formula  space group  theory  remark  energy of mixing from Pt8In and Pd8In in the I4/mmm structure [meV/atom]
InPd4Pt4  #139  AM05  doubtful: it includes the strain energy of another functional's geometry  -30.50